- wurtzite ZnO in P63mc, Cu on Zn's site, net spin 2 μB at charge +1 and 1 μB at charge 0: DFT-HSE06 (+1/0) charge transition level above the VBM 0.18 eV, donor ionization energy (+1/0) 2.36 eV